First-principles data

When TiPd2O6 (P-31m) is calculated with AK13 (remark: doubtful), the mean electronic relative permittivity is 12.56 and the long-wavelength refractive index (mean over directions) is 3.544. When GaBP2 (Cm) is calculated with PBEsol (remark: doubtful), the mean electronic relative permittivity is 10.96 and the long-wavelength refractive index (mean over directions) is 3.310. When wurtz-stannite MgCu2SiSe4 (+6.75% shear strain between [010] and [100]) is calculated with r2SCAN+D3(BJ) (remark: doubtful), the mean electronic relative permittivity is 7.098 and the long-wavelength refractive index (mean over directions) is 2.664. We ran r2SCAN on ordered Mg0.5Cd0.25Zn0.25S (I-42m) and found that its mean electronic relative permittivity is 4.542, its long-wavelength refractive index (mean over directions) is 2.131 and its birefringence (extraordinary less ordinary index) is -0.032. When ordered Cs0.5K0.25Rb0.25AuSe (Imm2) (+2% uniaxial strain along [100]) is calculated with r2SCAN, the mean electronic relative permittivity is 4.271 and the long-wavelength refractive index (mean over directions) is 2.067. We ran PBEsol on Cd6STe5 (C222) (remark: doubtful) and found that its mean electronic relative permittivity is 8.824, its mean lattice thermal conductivity at 300 K is 3.691 W/(m K), its mean lattice thermal conductivity at 300 K with a single isotope of each element is 3.729 W/(m K) and its long-wavelength refractive index (mean over directions) is 2.970. We ran PBEsol on NaCd2GaSe4 (I-42m) (remark: doubtful) and found that its mean electronic relative permittivity is 6.615 and its long-wavelength refractive index (mean over directions) is 2.572. We ran PBEsol on Cs3KAuCl3 (P4/mmm) and found that its mean electronic relative permittivity is 2.860 and its long-wavelength refractive index (mean over directions) is 1.691. When ordered In0.5Ga0.5N (P2/m) is calculated with r2SCAN (remark: doubtful), the mean electronic relative permittivity is 8.383 and the long-wavelength refractive index (mean over directions) is 2.895. We ran PBEsol on La2SeSHF (P-6m2) (2 + 2 superlattice) and found that its mean electronic relative permittivity is 7.106, its long-wavelength refractive index (mean over directions) is 2.666 and its birefringence (extraordinary less ordinary index) is -0.003. When ordered Mg0.5Cd0.5S (P-4m2) is calculated with r2SCAN, the mean electronic relative permittivity is 4.517, the long-wavelength refractive index (mean over directions) is 2.125 and the birefringence (extraordinary less ordinary index) is -0.009. We ran r2SCAN+D3(BJ)-ATM on CsGaSe2 (C2/c) and found that its mean electronic relative permittivity is 3.986 and its long-wavelength refractive index (mean over directions) is 1.996. We ran PBEsol on ordered Na2Se0.25S0.75 (Pm-3m) and found that its mean electronic relative permittivity is 3.659, its mean lattice thermal conductivity at 300 K is 3.528 W/(m K), its mean lattice thermal conductivity at 300 K with a single isotope of each element is 3.546 W/(m K), its long-wavelength refractive index (mean over directions) is 1.913 and its birefringence (extraordinary less ordinary index) is 0.000. We ran r2SCAN+D3(BJ) on YNaSSe (Cmmm) and found that its mean electronic relative permittivity is 5.615 and its long-wavelength refractive index (mean over directions) is 2.370. We ran r2SCAN on CsH2P (Amm2) and found that its mean electronic relative permittivity is 3.518 and its long-wavelength refractive index (mean over directions) is 1.876. When Cs2K2Na3LiTe4 (Fmm2) is calculated with PBEsol, the mean electronic relative permittivity is 4.486 and the long-wavelength refractive index (mean over directions) is 2.118.